* one Ar atom on a free-standing trigonal-prismatic (1H) MoSe$_2$ monolayer with one upper-plane Se atom exchanged for O: HSE06-D3(BJ) on r²SCAN+rVV10 geometries (remark: r2SCAN+rVV10 missed its lab check on the few such cases measured; bonds of the sheet break open; new bonds form within the sheet; partly strain, at r2SCAN+rVV10's lattice constant) transition-state energy E$_{TS}$ for crossing the membrane, relative to the free gas 8.04 eV
* one H$_2$ molecule on suspended, defect-free monolayer MoS$_2$ in the 1H phase: rev-vdW-DF2 on r²SCAN+rVV10 geometries (remark: r2SCAN+rVV10 missed its lab check on the few such cases measured; the gas bonds to the opening on its way, and may stay there; the molecule splits and forms again on the way; partly strain, at r2SCAN+rVV10's lattice constant) transition-state energy E$_{TS}$ for crossing the membrane, relative to the free gas 4.36 eV